Task: estimate the r2SCAN result for RaMnH9 in P63/mmc.
Answer: average Bader charge of Ra 1.61 e, average Bader charge of Mn 0.78 e and average Bader charge of H -0.27 e